## calcium scandium molybdenum oxide (Ca2ScMoO6) in C2/m, #12
PBEsol+DMFT results
maximum long-time d-shell magnetic moment in the paramagnetic phase: 0.771 μ_B
largest instantaneous d-electron local moment: 1.641 μ_B

## CaMoSiO5 in C2/c
PBEsol+DMFT results
maximum long-time d-shell magnetic moment in the paramagnetic phase: 1.595 μ_B
largest instantaneous d-electron local moment: 2.102 μ_B

## cubic Laves phase Rh2Sm, Cu incorporated on the Rh sublattice, doped with 25% copper
PBEsol+DMFT results
maximum long-time d-shell magnetic moment in the paramagnetic phase: 0.071 μ_B
largest instantaneous d-electron local moment: 1.215 μ_B

## VMoS3Se in P3m1, #156
PBEsol+DMFT results
maximum long-time d-shell magnetic moment in the paramagnetic phase: 0.557 μ_B
largest instantaneous d-electron local moment: 1.851 μ_B

## intermetallic Zr3Co2Ag in P4/mmm, #123
PBEsol+DMFT results
maximum long-time d-shell magnetic moment in the paramagnetic phase: 0.463 μ_B
largest instantaneous d-electron local moment: 1.490 μ_B
quasiparticle mass renormalisation: 1.389

## VS2N3Br2 in P-1, #2, neutral interstitial Xe atom, 32-atom host supercell
PBEsol+DMFT results
maximum long-time d-shell magnetic moment in the paramagnetic phase: 0.045 μ_B
largest instantaneous d-electron local moment: 1.615 μ_B

## intermetallic Pt2Ni3Al5 in P4/mmm, #123
PBEsol+DMFT results
maximum long-time d-shell magnetic moment in the paramagnetic phase: 0.043 μ_B
largest instantaneous d-electron local moment: 0.929 μ_B
quasiparticle mass renormalisation: 1.090

## MnNb2S4Se2 in P3m1, Zr substituting for Nb (site 2 of 2), 1 in 8
PBEsol+DMFT results
remark: not the ground state
maximum long-time d-shell magnetic moment in the paramagnetic phase: 2.935 μ_B
largest instantaneous d-electron local moment: 3.228 μ_B

## MnAl3 in P42/mnm
PBEsol+DMFT results
maximum long-time d-shell magnetic moment in the paramagnetic phase: 0.836 μ_B
largest instantaneous d-electron local moment: 2.014 μ_B
quasiparticle mass renormalisation: 1.944

## CrMg5Si6O18 in Ima2, #46, dopants on mutually distant sites
PBEsol+DMFT results
maximum long-time d-shell magnetic moment in the paramagnetic phase: 3.880 μ_B
largest instantaneous d-electron local moment: 3.924 μ_B

## Fe2Pt3Ni in P4/mmm, (110) surface, 5.7 Å film
PBEsol+DMFT results
maximum long-time d-shell magnetic moment in the paramagnetic phase: 2.930 μ_B
largest instantaneous d-electron local moment: 3.051 μ_B

## intermetallic CrPd9Au2 in P4/mmm, #123, neutral interstitial He atom, 24-atom host supercell
PBEsol+DMFT results
remark: not the ground state
maximum long-time d-shell magnetic moment in the paramagnetic phase: 4.032 μ_B
largest instantaneous d-electron local moment: 4.168 μ_B

## copper fluoride (CuF3) in C2/m, #12, ultrathin sheet, N = 2 layers
PBEsol+DMFT results
maximum long-time d-shell magnetic moment in the paramagnetic phase: 1.797 μ_B
largest instantaneous d-electron local moment: 1.844 μ_B

## tantalum molybdenum rhenium selenide (TaMo2ReSe8) in Pmm2, #25, In incorporated on the Mo sublattice (site 2 of 2), 1 of 4 replaced
PBEsol+DMFT results
maximum long-time d-shell magnetic moment in the paramagnetic phase: 0.449 μ_B
largest instantaneous d-electron local moment: 1.821 μ_B

## Hf2MnCo3 in P63/mmc
PBEsol+DMFT results
remark: not the ground state
maximum long-time d-shell magnetic moment in the paramagnetic phase: 1.090 μ_B
largest instantaneous d-electron local moment: 2.295 μ_B

## intermetallic Fe5Ir7 in Cmmm, #65
PBEsol+DMFT results
remark: not the ground state
maximum long-time d-shell magnetic moment in the paramagnetic phase: 1.743 μ_B
largest instantaneous d-electron local moment: 2.388 μ_B
quasiparticle mass renormalisation: 2.780

## VMo4Si3 in I4/mcm, (101) surface, 4.3 Å film
PBEsol+DMFT results
maximum long-time d-shell magnetic moment in the paramagnetic phase: 0.178 μ_B
largest instantaneous d-electron local moment: 1.847 μ_B
quasiparticle mass renormalisation: 1.139

## V2Hf3Se9Te in P3m1, #156, neutral interstitial O atom, 45-atom host supercell
PBEsol+DMFT results
maximum long-time d-shell magnetic moment in the paramagnetic phase: 1.887 μ_B
largest instantaneous d-electron local moment: 2.477 μ_B

## WC-type TaN, Pd incorporated on the Ta sublattice, doped with 12.5% palladium
PBEsol+DMFT results
maximum long-time d-shell magnetic moment in the paramagnetic phase: 0.005 μ_B
largest instantaneous d-electron local moment: 0.767 μ_B

## intermetallic MgZrCo4 in F-43m, #216
PBEsol+DMFT results
maximum long-time d-shell magnetic moment in the paramagnetic phase: 0.401 μ_B
largest instantaneous d-electron local moment: 1.486 μ_B

## intermetallic LaPd4Sn6, (001)-oriented film, around 10 Å in thickness, indices relative to the ordered structure's axes, outermost Sn exchanged for Pb
PBEsol+DMFT results
maximum long-time d-shell magnetic moment in the paramagnetic phase: 0.000 μ_B
largest instantaneous d-electron local moment: 0.702 μ_B
quasiparticle mass renormalisation: 1.007

## barium nickel oxide (Ba3NiO4) in R-3c, #167
PBEsol+DMFT results
maximum long-time d-shell magnetic moment in the paramagnetic phase: 1.882 μ_B
largest instantaneous d-electron local moment: 1.926 μ_B

## intermetallic MnCoGa2 in I4/mmm, #139, Al incorporated on the Ga sublattice, 1 of 16 replaced
PBEsol+DMFT results
maximum long-time d-shell magnetic moment in the paramagnetic phase: 2.618 μ_B
largest instantaneous d-electron local moment: 2.966 μ_B

## intermetallic MnFeNiGa (110) surface in F-43m, #216, 6.0 Å thick
PBEsol+DMFT results
maximum long-time d-shell magnetic moment in the paramagnetic phase: 3.549 μ_B
largest instantaneous d-electron local moment: 3.704 μ_B